First-principles data

Formula; Symmetry; Functional; Result
Rb3RuO3; Cmcm; r2SCAN + SOC; "Ru orbital moment for magnetization along the c axis 0.055 Bohr magnetons; Ru orbital magnetic moment (spin quantization axis along b) 0.055 Bohr magnetons"
CrRh2Ir; P4/mmm; r2SCAN + SOC; orbital moment of Cr for a-axis magnetisation 0.018 Bohr magnetons
FeRh5In4; P4/mmm; r2SCAN + SOC; "Fe orbital moment for magnetization along the c axis 0.063 Bohr magnetons; orbital moment of Fe for a-axis magnetisation 0.053 Bohr magnetons"
MnPd2Au9; P4/mmm; r2SCAN + SOC; "Mn orbital moment for magnetization along the c axis -0.003 Bohr magnetons; orbital moment of Mn for a-axis magnetisation 0.004 Bohr magnetons"